DFT results

beryllium tungstate in P2₁/c
functional: r2SCAN meta-GGA
volumetric mass density: 4.44 g/cm³
E_hull (compound itself excluded from the hull): 48 meV per atom
cohesive energy per atom: 6.34 eV per atom

Cu6Zn3As4S12 in R3
functional: r2SCAN meta-GGA
remark: the crystal is unstable
energy liberated on incorporation of O₂: 7.60 eV per molecule

MnZnAs in P4/nmm
functional: r2SCAN meta-GGA
largest site-resolved magnetic moment: 3.76 μ_B
net magnetization: 0.00 T
absolute DOS spin polarization at E_F: 0.0 %
min(E_non-FM) − E_FM: -4.7 meV per magnetic atom

LuYPd2Bi2 in P-4m2
functional: r²SCAN+rVV10
formation energy from the elements: -1.0 eV per atom

AgAl(SO₄)₂ in C2/m
functional: AFQMC on cohesion (with the RPA's size correction)
cohesive energy from auxiliary-field quantum Monte Carlo: 4.58 eV per atom
relative correlation contribution to the cohesive energy: 44 %

Li₃BaCd₆ in P6/mmm
functional: r2SCAN meta-GGA
volumetric mass density: 5.91 g/cm³
E_hull (compound itself excluded from the hull): 59 meV per atom
cohesive energy per atom: 1.55 eV per atom
density of states at the Fermi level: 0.39 per eV per atom

KFe₃F₇ in R3̄
functional: r²SCAN+U+rVV10
volumetric mass density: 3.23 g/cm³
E_hull (compound itself excluded from the hull): 92 meV per atom

Hg₂TeSe in P4̄m2
functional: r²SCAN+rVV10
formation energy from the elements: -0.2 eV per atom

In₂CrS₄ in I4₁/amd
functional: r2SCAN meta-GGA
mean atomic volume: 22 Å^3/atom

LaSbAs in P4/nmm
functional: a learned potential, on a structure that the potential relaxed and DFT didn't
volume after relaxation with a machine-learning interatomic potential instead of DFT: 26.78 Å^3/atom
MLIP formation energy (MLIP-relaxed structure, no DFT relaxation): -1.018 eV per atom
energy relative to competing phases from a machine-learning potential, on a geometry optimized with the potential but not with DFT: 155 meV per atom

U₂OsC₂ in I4/mmm
functional: DFT (PBE)
volumetric mass density: 15.37 g/cm³
E_hull (compound itself excluded from the hull): -61 meV per atom
cohesive energy per atom: 7.54 eV per atom
density of states at the Fermi level: 1.55 per eV per atom

MoSCl in F4̄3m
functional: HSE06+D3
mean atomic volume: 18 Å^3/atom